[r²SCAN] yttrium oxide carbodiimide (space group P-3m1, #164): shear modulus μ = 28.1 GPa, elastic modulus = 78.7 GPa, ν = 0.40, calculated density = 4.26 g cm⁻³, K = 129 GPa, A^U = 5.2
[r²SCAN] Ir5Ta4Zn (space group P4/mmm, #123): reflectivity at 450 nm = 54 %, reflectivity at 550 nm = 51 %, reflectivity at 633 nm = 47 %, reflectivity at 650 nm = 46 %
[r²SCAN] Mg2AgGe2 (space group P4/mbm): small-sphere absorption in water over the 400–700 nm range = 13 μm²/μm³, small-sphere absorption in water over the 700–1350 nm range = 5.3 μm²/μm³
[r2SCAN+U] F11Li3Ni5O (space group P1, #1): shortest Li–F bond length = 1.89 angstrom, shortest Ni–O bond length = 1.90 angstrom, shortest Ni–F bond length = 1.99 angstrom
[r²SCAN] Au4GaSn (space group Cmc21, #36): ⟨q_Bader⟩(Au) = -0.39 e, ⟨q_Bader⟩(Ga) = 0.79 e, ⟨q_Bader⟩(Sn) = 0.77 e
[r2SCAN+U] Cs3PuO4(OH)2·3H2O (space group C2/c): opposite-spin valence band edge below the VBM = 0.19 eV, energy separation between the spin-up and spin-down conduction band minima = 0.09 eV
[r2SCAN+rVV10] AsNP2Sr6 (space group P21/c, #14): occupation n_4s per As atom = 1.8, As 4s-band center vs. VBM (occupied states) = -8.91 eV, occupation n_4p per As atom = 4.9, As 4p-band center vs. VBM (occupied states) = -0.75 eV, occupation n_3p per P atom = 4.9, P 3p-band center vs. VBM (occupied states) = -1.07 eV
[r2SCAN+rVV10] Cs2HfTe3 (space group Cmcm, #63): Te 5p-band center vs. VBM (occupied states) = -1.74 eV